Simulation summary

Q: What does HSE06 give for Er at the Sc position (Er_Sc) in monoclinic ordered Sc0.125Al0.875N in Cm, #8 (atomically ordered alloy) (remark: the host's gap may be too narrow; 4f levels left out)?
A: The transition level above valence band (+1/0) is 0.45 eV and the transition level below conduction band (+1/0) is 4.90 eV.

Task: estimate the DLPNO-CCSD(T)/CBS//B3LYP-D4 plus ωB97M-V/SMD solvation result for the aqueous cleavage of the Ge-N bond of GeF3-NH2 (a cluster model of the oxidised surface of a nitride of Ge) by OH⁻ (3 further explicit waters, etchant at 1 mol/L, associative path) (remark: this method missed its lab check).
Answer: Gibbs energy of the reactant complex relative to the separated reactants (25 °C) 27.0 kJ/mol, Gibbs energy of the first transition state relative to the separated reactants (Ge-O forms and H transfer, 25 °C) 38.8 kJ/mol, Gibbs energy of the first intermediate relative to the separated reactants (adduct, 25 °C) -87.6 kJ/mol, Gibbs energy of the second intermediate relative to the separated reactants (adduct, 25 °C) -46.5 kJ/mol, Gibbs energy of the third transition state relative to the separated reactants (2 H transfers, 25 °C) -41.8 kJ/mol and Gibbs energy of the third intermediate relative to the separated reactants (adduct, 25 °C) -115.0 kJ/mol

Q: What does LDA give for 6-layer MoS2 with AbA BcB CaC AbA BcB AbA stacking (atomic planes listed from the bottom, A/B/C for anions and a/b/c for cations) (remark: not checked against measurements)?
A: The valence band maximum relative to the vacuum above is -5.391 eV and the conduction band minimum relative to the vacuum above is -4.720 eV.

Task: estimate the HSE06 result for Fe at the Ga position adjacent to Si at the Ga position (Fe_Ga–Si_Ga) in β-gallium oxide (most stable configuration of each charge state) (remark: the pair may not be bound; the supercell may bias an open shell's anisotropy; not checked against measurements).
Answer: change in formation energy at a hydrostatic volume change of -1.5% (charge +2, Fermi level at the valence band top) -88 meV, change in formation energy at a hydrostatic volume change of +1.5% (charge +2, Fermi level at the valence band top) 82 meV, change in formation energy at -2% biaxial strain in the (001) plane (charge +2, Fermi level at the valence band top) -173 meV, change in formation energy at +2% biaxial strain in the (001) plane (charge +2, Fermi level at the valence band top) 345 meV, change in formation energy at -1% strain under uniaxial stress along [100] (charge +2, Fermi level at the valence band top) -36 meV and change in formation energy at +1% strain under uniaxial stress along [100] (charge +2, Fermi level at the valence band top) 35 meV

Q: What does ωB97X-D3(BJ) give for the pre-reaction complex for the gas-phase abstraction reaction Al(C2H5)3 + Cl → Al(CH3CH)(C2H5)2 + HCl (doublet spin state)?
A: The C-H distance (bond that the reaction breaks) is 1.10 Å, the C-H Mayer bond order (bond that the reaction breaks) is 0.92, the Cl-H distance (bond that the reaction forms) is 3.15 Å and the Cl-H Mayer bond order (bond that the reaction forms) is 0.00.

Task: estimate the r²SCAN+rVV10 result for the band of the C-H stretch of CH3 bonded to Al and Hf (the lower in wavenumber of 2 such; one mode per cell) at the reacting site after the step O-H* + AlMe3 → O-AlMe2* + CH4 on hydroxylated monoclinic HfO2(-111) slab carrying 2.3 bridging and 2.3 terminal OH groups per square nanometer (cell area 1.3 nm²) (remark: not checked against measurements; the product may have lower forms).
Answer: infrared intensity (per cell, field normal to the surface) 9.2 km/mol

Task: estimate the r²SCAN+rVV10 result for the reaction H(g) → H(surface) on clean Co(0001) surface after uptake of 19.0 H atoms/nm² (0.63 nm² surface cell) (remark: this method missed its lab check).
Answer: mean reaction energy (from zero up to this coverage) -2.86 eV

Q: What does r²SCAN+rVV10 give for the reaction Ge-Ge + NH3 → Ge-NH2 + H-Ge of one molecule with one Ge-Ge bond in non-crystalline GeSe (molecule next to the bond, unreacted, typical Ge–Ge bond of 2.47 Å (attacked Ge: 2 Se, 2 Ge, leaving Ge: 2 Se, 2 Ge at 91°, 102°, 151° to the bond)) (remark: a learned potential made the glass)?
A: The Bader charge of the attacked Ge is 0.69 e, the Bader charge of the leaving Ge is 0.53 e, the Bader charge of the molecule's N is -1.29 e and the Bader charge of the transferred H is 0.44 e.

Q: What does r2SCAN give for Ga on Hf's site next to Si on Hf's site in HfZrO4 in Pc (an ordered alloy, in its lowest form at each charge) (remark: not checked against measurements)?
A: The relaxation volume (charge -1, Fermi level at the valence band top) is 3.5 Å³, the relaxation volume (charge -1, Fermi level at the conduction band bottom) is 1.4 Å³, the slope of the formation energy with tensile biaxial strain in the (001) plane (charge -1, Fermi level at the valence band top) is -134 meV/% and the slope of the formation energy with tensile strain under uniaxial stress along [100] (charge -1, Fermi level at the valence band top) is -89 meV/%.

Q: What does PBEsol (partly with r²SCAN force constants) + T-matrix and Boltzmann transport give for C at the O position (C_O) in alpha-alumina in R-3c, #167 (neutral defect with 2 unpaired electrons, concentration 1 × 10²⁰ cm⁻³) (remark: the same calculation in r2SCAN missed its lab check; leaves out scattering by the defect's spin or reorientation)?
A: The mean phonon-defect scattering rate from the mass change alone (2 THz) is 0.0017 ns⁻¹, the mean phonon-defect scattering rate from the mass change alone (3 THz) is 0.0083 ns⁻¹, the mean phonon-defect scattering rate from the mass change alone (4 THz) is 0.026 ns⁻¹, the mean phonon-defect scattering rate from the mass change alone (6 THz) is 0.14 ns⁻¹, the mean phonon-defect scattering rate from the mass change alone (8 THz) is 0.30 ns⁻¹ and the mean phonon-defect scattering rate from the mass change alone (12 THz) is 6.7 ns⁻¹.

Q: What does HSE06 ΔSCF on r²SCAN geometries give for a Zn atom (with a share of the trapped electrons; neighbours O at 1.88 and 2.01 Å; nearest metal Ga at 2.34 Å; 1.53 Å from the defect) at an O vacancy (charge 0; the missing O was bonded to 2 Ga and 1 Zn; nearest metals Zn at 1.5 Å, Ga at 1.9 Å, Ga at 2.4 Å, Ga at 2.9 Å and Zn at 3.2 Å) in amorphous Ga-Zn oxide (Ga:Zn = 1:2) (remark: not checked against measurements; a learned potential made the glass; includes a lasting rearrangement of the glass)?
A: The core-level Zn 2p binding-energy shift (relative to its element's mean in the defect-free film) is 0.16 eV.

Task: estimate the HSE06-D3(BJ)//r²SCAN+rVV10 result for the etch step (*N)(*O)2Si(NH2) + H2O(g) → (*O)2Si(NH2)(OH) + *NH (H2O breaking the Si-N back bond) on non-crystalline Si2N2O with functional groups at areal densities of 1.7 nm⁻² (NH2), 3.4 nm⁻² (OH) and 3.4 nm⁻² (NH) (Si site with initial bond lengths Si-O 1.63, 1.64 Å and Si-N 1.71, 1.72 Å, breaking the 1.72 Å bond, 1.18 nm² cell) (remark: not checked against measurements; its edge-sharing tetrahedra may be unusually reactive; one patch of a glass that a learned potential made; one site of one small amorphous model; the surface is metastable, as it has a lower form).
Answer: reaction energy (from the separated reactants to the product) 0.06 eV

Q: What does optB86b-vdW on r²SCAN geometries give for Na on Os's site in OsAl in Pm-3m (remark: not checked against measurements)?
A: The solution energy (against bulk Na and bulk Os) is 2.18 eV.

Q: What does PBEsol give for AlN:Mg,Hf (8.33 and 8.33 cat%, respectively), layered hexagonal structure with the layers fixed flat (epitaxially strained to the (0001) plane of the wurtzite phase at -2% biaxial strain, single Al40Mg4Hf4N48 SQS) (remark: not checked against measurements)?
A: The lattice constant a is 3.116 Å and the lattice constant c is 4.581 Å.

Task: estimate the PBEsol result for Nb/TaC(100) (single adatom, bare surface) (no chemical reaction with the support) (remark: the same calculation in r2SCAN+rVV10 missed its lab check; the program warned about an electronic state).
Answer: binding energy against the free atom (positive if bound) 5.09 eV

Task: estimate the r²SCAN+rVV10 on rescaled rev-vdW-DF2 geometries result for one Ni atom filling a single Ti vacancy 5.1 Å beneath the Si/Ti-terminated (210) facet of TiSi (axis convention b < c < a) (remark: the same calculation in rev-vdW-DF2 missed its lab check on pure metals).
Answer: substitution energy (Ni taken from ferromagnetic solid Ni, Ti returned to solid Ti) 2.42 eV